Simulation summary

r²SCAN predicts that ScMo4 (I4/m) has a width of hyperbolic range of 0.00 eV and a mean interband ε2 from 800 to 2500 nm of 51. r²SCAN gives nickel indium germanide (Ni$_3$InGe$_2$) (P6/mmm) a bulk modulus of 144 GPa. r²SCAN gives Ti6IrBi (Pm-3) a states at the Fermi level of 1.05 per eV per atom. r²SCAN predicts that LiMg$_2$Ag intermetallic (Fm$\bar{3}$m) has a mean interband ε2 from 800 to 2500 nm of 12. r2SCAN+rVV10 shifted to the HSE06 gap gives calcium magnesium telluride (Ca$_3$MgTe$_4$) (Cmmm) a calculated onset above band gap of 0.65 eV, an onset of direct absorption at 10 per μm of 3.69 eV, a direct absorption at 589 nm of 0.00 per μm and an efficiency of an ideal solar cell 0.5 μm thick by direct absorption of 5.4 %. r2SCAN+rVV10 predicts that yttrium indium chloride (YIn$_3$Cl$_6$) (P2$_1$/c) has a field gradient Vzz (Y) of -1.51 ×10²¹ V/m² and a field gradient's asymmetry (Y) of 0.45. r²SCAN gives gold germanide (Au$_5$Ge) (C2) a plasma frequency of 5.83 eV, a rms Fermi velocity of 9.03 ×10⁵ m/s, a resistivity times mean free path of 13.7 ×10⁻¹⁶ Ω m², a lowest plasma frequency of 4.92 eV, a highest plasma frequency of 6.31 eV and a resistivity times mean free path along best axis of 11.9 ×10⁻¹⁶ Ω m². r2SCAN+U predicts that thallium plutonium bromide (TlPu$_2$Br$_6$) (P$\bar{3}$1m) has a formation energy of -1.77 eV per atom. r²SCAN predicts that Zr$_3$Co$_2$Rh intermetallic (P4/mmm) has a field gradient Vzz (Co) of 0.50 ×10²¹ V/m², a field gradient's asymmetry (Co) of 0.00, a quadrupole coupling size (Co) of 5.12 MHz, a highest NQR line (Co) of 1.10 MHz, a field gradient Vzz (Rh) of -3.81 ×10²¹ V/m² and a field gradient's asymmetry (Rh) of 0.00. r²SCAN gives Ca$_2$Ag$_3$ZnSn$_4$ intermetallic (P$\bar{4}$m2) an interband ε2 (3 eV) of 17 and an interband ε2 (5 eV) of 5.0. r²SCAN gives Nb$_5$Mo$_4$Pt intermetallic (P4/mmm) an elastic constant (C11) of 360 GPa, an elastic constant (C12) of 169 GPa, an elastic constant (C13) of 148 GPa, an elastic constant (C33) of 380 GPa, an elastic constant (C44) of 52.1 GPa and an elastic constant (C66) of 56.0 GPa. r2SCAN+rVV10 gives Ni2IrTe6 (P-31m) a states at the Fermi level of 0.37 per eV per atom. r²SCAN predicts that SrCu$_2$Al intermetallic (P6$_3$/mmc) has a states at the Fermi level of 0.42 per eV per atom. r²SCAN gives U(BH4)3 (Fm-3c) a field gradient Vzz (B) of -0.25 ×10²¹ V/m², a field gradient's asymmetry (B) of 0.00, a quadrupole coupling size (B) of 0.243 MHz, a highest NQR line (B) of 0.122 MHz, a field gradient Vzz (H) of 1.68 ×10²¹ V/m² and a field gradient's asymmetry (H) of 0.22. r²SCAN predicts that Hf$_3$N$_2$O$_3$ (Cmcm) has a field gradient Vzz (N) of 0.74 ×10²¹ V/m², a field gradient's asymmetry (N) of 0.37, a quadrupole coupling size (N) of 0.364 MHz and a highest NQR line (N) of 0.307 MHz. r²SCAN gives lanthanum iron carbide (LaFeC) (C2/m) a volume of 17.6 Å³ per atom.